DFT results

We ran TASK on karrooite (MgTi2O5) (Cmcm) and found that its calculated excess of the least direct gap over the band gap in TASK is 0.09 eV. We ran TASK on ZrRhAs (F-43m) and found that its calculated excess of the least direct gap over the band gap in TASK is 0.36 eV. We ran TASK on IrSiSe3 (P-31m) and found that its calculated excess of the least direct gap over the band gap in TASK is 0.12 eV. When AgCuIn2S4 (P21) is calculated with TASK, the calculated excess of the least direct gap over the band gap in TASK is 0.00 eV. We ran TASK on Si14CP12H4 (Cm) and found that its calculated excess of the least direct gap over the band gap in TASK is 0.20 eV. We ran TASK on BaSr3SnS5 (P1) and found that its calculated excess of the least direct gap over the band gap in TASK is 0.17 eV. When RbNaNb2Se4 (P63/mmc) is calculated with TASK, the calculated excess of the least direct gap over the band gap in TASK is 0.27 eV. We ran TASK on AgGaSi2P4 (Pc) and found that its calculated excess of the least direct gap over the band gap in TASK is 0.14 eV. When InSiAsS (R3m) is calculated with TASK, the calculated excess of the least direct gap over the band gap in TASK is 0.48 eV. We ran TASK on WMoS4 (Pmma) and found that its calculated excess of the least direct gap over the band gap in TASK is 0.65 eV. When ZrNb2WO4(AsO4)4 (Pm) is calculated with TASK, the calculated excess of the least direct gap over the band gap in TASK is 0.04 eV. When BeGeP2 (Pmc21) is calculated with TASK, the calculated excess of the least direct gap over the band gap in TASK is 0.65 eV. We ran TASK on BaZnSiS4 (Ama2) and found that its calculated excess of the least direct gap over the band gap in TASK is 0.00 eV. When columbite TiO2 is calculated with TASK, the calculated excess of the least direct gap over the band gap in TASK is 0.01 eV. When Li6Ca2SnS6 (R-3) is calculated with TASK, the calculated excess of the least direct gap over the band gap in TASK is 0.09 eV. When LiBC (P63/mmc) is calculated with TASK, the calculated excess of the least direct gap over the band gap in TASK is 0.77 eV.